formula; space group; functional; volume [Å³ per atom]
RbCuTe; No. 194; r²SCAN+rVV10; 30.2
ZrSiB; No. 194; r²SCAN; 13.2